Computed values

crystal & space group & system & theory & remark & phonon-limited basal-plane resistivity at 300 K [μΩ·cm] & ρ$_c$ (phonon-limited, 300 K) [μΩ·cm] & electron-phonon coupling strength λ & 300 K electron mean free path [nm] \\
\hline
Mg4PtCu & I422 & - & r²SCAN & - & 6.588 & 11.50 & 0.256 & 17.30 \\
CaRhGa3 & I4mm & - & r²SCAN & - & 26.77 & 33.35 & 0.809 & 4.225 \\
CaZnGe & P63/mmc & on the lattice of CaZnSi & r²SCAN & doubtful & 76.04 & 149.3 & 0.169 & 20.93 \\
ZrAu$_5$Sb & P4/mmm & - & r²SCAN & - & 29.95 & 49.35 & 0.764 & 3.875 \\
PdZnIn$_4$ & P4/mmm & - & r²SCAN & - & 8.165 & 8.707 & 0.394 & 14.24 \\
NbNiGe & P4/nmm & on the lattice of ZrNiGe & r²SCAN & - & 66.68 & 76.14 & 0.633 & 2.185 \\
ZrRu$_4$Ga$_3$ & P4/mmm & - & r²SCAN & - & 18.63 & 20.75 & 0.345 & 5.712 \\
HfMoP & P-62m & - & r²SCAN & - & 66.42 & 27.03 & 0.275 & 6.702 \\